When SnHfO₄ (Pmma) (-1.5% biaxial strain in the (100) plane) is calculated with r2SCAN+D3(BJ)-ATM, the effective mass of electrons is 0.75 m0.